crystal	functional	remark	log10 of the forward rate constant in s⁻¹ (200 °C)	log10 of the forward rate constant in s⁻¹ (300 °C)	log10 of the forward rate constant in s⁻¹ (400 °C)	log10 of the backward rate constant in s⁻¹ (300 °C, per site at unit coverages)
the reaction CH3CHCH* → CH3CCH* + H* on Ni/Si-terminated NiSi(111)	harmonic transition-state theory on r2SCAN+rVV10//rev-vdW-DF2	the same calculation in rev-vdW-DF2 missed its lab check on barriers	-0.1	2.2	3.9	1.1